1. Ta4Ir2N [Fd-3m, #227]: DFT-r2SCAN Ta-5d N(E_F) per eV per Ta atom 0.99, Ir-5d N(E_F) per eV per Ir atom 0.73, N-2p N(E_F) per eV per N atom 0.079
2. C12H11ClN4O [P-1, #2]: r2SCAN+rVV10 shifted to the HSE06 gap direct absorption edge (α = 1 μm⁻¹) 3.93 eV, calculated onset–gap separation (E_onset − E_gap) 0.09 eV, direct absorption edge (α = 10 μm⁻¹) 4.09 eV, 589 nm absorption coefficient due to k-conserving transitions 0.00 per μm, ideal solar cell efficiency for a 0.5 μm thick absorber with direct absorption only 0.1 %
3. Mn2CrO4 [P-1, #2]: r2SCAN+U effective valence band density of states (300 K) 1.9e+20 per cm³, spacing between the uppermost valence band and the next one of like spin 0.09 eV, energy separation between the spin-up and spin-down valence-band maxima 0.13 eV
4. MgZrSb [P4/nmm, #129]: DFT-r2SCAN (remark: metallic, and in good metals electrons carry most of the heat) electronic part of the thermal conductivity at 300 K derived from the electrical resistivity via the W–F law 49 W m-1 K-1, K/G 1.73, longitudinal acoustic velocity 4.84 km/s, v_t 2.77 km/s, mean acoustic wave velocity 3.07 km/s, Debye temperature 321 K, κ_min 0.71 W m-1 K-1
5. CaNiGa3 [Cmcm]: DFT-r2SCAN reflectivity (450 nm) 50 %, reflectivity (550 nm) 55 %, reflectivity (633 nm) 60 %, reflectivity (650 nm) 60 %
6. BaScGe [P4/nmm, #129]: DFT-r2SCAN real part of the dielectric function at 633 nm 13, Im(ε) at 633 nm 12
7. Nb4W3Mo4 [C2/m, #12]: DFT-r2SCAN C46 -27.1 GPa
8. (NO2)TaF6 [Cmmm, #65]: r2SCAN+rVV10 effective mass of electrons 8.50 m_e
9. Y2ScCSb [P4/mmm, #123]: DFT-r2SCAN nearest-neighbour bond length d(Sc–C) 2.27 Å, nearest-neighbour bond length d(Y–C) 2.44 Å, nearest-neighbour bond length d(Y–Sb) 3.33 Å
10. Ba2InRuO6 [P-3m1, #164]: DFT-r2SCAN spacing between the uppermost valence band and the next one of like spin 0.10 eV
11. Mg5PdAu2 [Pbam, #55]: DFT-r2SCAN Pd 4d orbital occupancy per atom 9.7, occupied Pd 4d band center relative to the Fermi level -3.21 eV, Au 5d orbital occupancy per atom 9.8, occupied Au 5d band center relative to the Fermi level -5.14 eV
12. pyrochlore Y2Mn2O7: r2SCAN + spin-orbit coupling Mn orbital moment for magnetization along the a axis -0.016 μB